r²SCAN+D3(BJ)+SOC run on cubic cesium rubidium tungsten fluoride (Cs2RbWF6) (Fm-3m) finished: density of states within about 0.2 eV of the Fermi level = 1.077 states/eV per atom